DFT results

At the DFT (r2SCAN) level, WMoS2Se2 (space group Pm) (remark: doubtful) shows an electron effective mass of 0.56 m_e.
At the DFT-PBE level, TaNbC2 (space group P-6m2) (ordered P-6m2 structure with 100% unlike-atom pairs) shows a cell length a of 3.721 Å, a lattice constant c of 13.23 Å, a volumetric mass density of 9.352 g/cm³ and an average nearest-neighbor distance of 2.149 Å.
At the GFN1-xTB (tight binding) level, SnSi4C3Ge2 (space group R3m) (remark: without LO-TO splitting) shows a top zone-centre optical mode of 783 cm⁻¹.
According to DFT-PBE, Pd3Rh3SbBi5 (space group Cm) (uniaxial strain ε = -1.2% along [010]) has a cell volume per atom of 22 A^3/atom.